First-principles data

Na<sub>2</sub>CuAs (space group Cmcm), uniaxial [001] strain of -2% by mBJ -> computed minimum vertical band gap 1.615 eV
Ni<sub>5</sub>AuSn<sub>6</sub> (space group R-3), under 8 GPa by r2SCAN meta-GGA -> cell parameter a 6.821 angstrom, c 15.08 angstrom, D<sub>calc</sub> 9.859 g/cm³, mean nearest-neighbor separation 2.509 angstrom, min. Ni–1NN distance 2.499 angstrom, longest Ni bond length in the first coordination shell 2.683 angstrom
KNaIn2I2Br2 (space group P2/m) by GGA-PBEsol -> one-third of the trace of the high-frequency dielectric tensor 4.381, long-wavelength refractive index n<sub>∞</sub> averaged over polarisation directions 2.093
FeSi-type PdAl, ε<sub>biax</sub> = +2% in the (001) plane by GGA-PBEsol -> min. optical phonon freq. at Γ (imag. as negative) 118.9 cm-1
TaMo<sub>2</sub>N (space group C2/m), keeping the TaV<sub>2</sub>N lattice by HSE06 hybrid DFT -> min. optical phonon freq. at Γ (imag. as negative) 165.4 cm-1
InAl<sub>3</sub>SbAs<sub>3</sub> (space group Pm), keeping the InGa<sub>3</sub>SbAs<sub>3</sub> lattice by GGA-PBEsol (remark: without LO-TO splitting) -> top zone-centre optical mode 352 cm-1
Ca<sub>3</sub>S<sub>2</sub>Se (space group Immm) by G0W0+BSE -> binding energy E<sub>b</sub> of the lowest-energy direct exciton 0.377 eV, lowest bright exciton energy 4.277 eV, real part of the complex refractive index at 589 nm with excitonic effects 2.234
Ga<sub>6</sub>AlAsSb<sub>6</sub> (space group Imm2), uniaxial [100] strain of -0.5% by HSE06 hybrid DFT -> min. optical phonon freq. at Γ (imag. as negative) 41.40 cm-1
MgLa<sub>2</sub>Ga<sub>3</sub> (space group P4/mmm) by GGA-PBEsol -> compression modulus 57 GPa
YRhC<sub>2</sub> (space group Amm2) by HSE06 hybrid DFT -> DOS within ~0.2 eV of E<sub>F</sub> 0.133 states/eV per atom
Hf<sub>2</sub>AlN<sub>3</sub> (space group Immm), keeping the Hf<sub>2</sub>ZrN<sub>3</sub> lattice by HSE06 hybrid DFT -> DOS within ~0.2 eV of E<sub>F</sub> 0.226 states/eV per atom
Cs<sub>2</sub>AgRhCl<sub>6</sub> (space group P-3m1) by r2SCAN meta-GGA -> electron effective mass m* 1.66 m_0
Cs<sub>2</sub>TeN<sub>2</sub> (space group R-3m) by AM05 -> electron effective mass m* 1.40 m_0
Al<sub>5</sub>InAs<sub>6</sub> (space group P-31m), uniaxial [1-100] strain of -1% by r2SCAN meta-GGA (remark: without LO-TO splitting) -> top zone-centre optical mode 358 cm-1
Na3AuO (space group Pm-3m) by DFT-LDA -> computed minimum vertical band gap 0.993 eV
NaMg<sub>2</sub>AlS<sub>4</sub> (space group I-42m) by r2SCAN meta-GGA -> electron effective mass m* 0.29 m_0
Ga<sub>5</sub>Al<sub>3</sub>As<sub>8</sub> (space group R3m) by HSE06 hybrid DFT -> E<sub>form</sub> -0.53 eV atom⁻¹
Ag<sub>2</sub>CoBr<sub>4</sub> (space group I-42m) by r2SCAN meta-GGA -> magnetic moment per atom 0.43 μB per atom
Al4AsTe3 (space group I4/mmm) by optPBE-vdW -> DOS within ~0.2 eV of E<sub>F</sub> 0.328 states/eV per atom
GaAlS<sub>2</sub>Se (space group Cm), ε<sub>biax</sub> = -0.5% in the (100) plane by SG4 -> min. optical phonon freq. at Γ (imag. as negative) 80.54 cm-1, one-third of the trace of the high-frequency dielectric tensor 6.168, long-wavelength refractive index n<sub>∞</sub> averaged over polarisation directions 2.484
AgInSn<sub>2</sub> (space group P4/mmm) by HSE06 hybrid DFT -> DOS within ~0.2 eV of E<sub>F</sub> 0.324 states/eV per atom, Fermi velocity averaged over the Fermi surface 10.46 10⁵ m/s
Ga<sub>2</sub>AlAs<sub>3</sub> (space group P3m1) by HSE06 hybrid DFT -> computed minimum vertical band gap 1.685 eV
Al<sub>6</sub>P<sub>3</sub>AsSb<sub>2</sub> (space group P3m1), uniaxial [0001] strain of +1% by PET-MAD-S 1.6 (machine-learned potential) -> average κ<sub>L</sub> at 300 K 25.23 W/m·K, phonon thermal conductivity κ<sub>ph</sub> in the plane normal to c at 300 K 32.09 W/m·K, c-axis lattice thermal conductivity at 300 K 11.51 W/m·K, orientation-averaged phonon thermal conductivity at 300 K for isotopically pure material 25.43 W/m·K
HfZrSe<sub>2</sub>Te<sub>2</sub> (space group Pm) by HSE06+D3(BJ) -> computed E<sub>gap</sub> 0.00 eV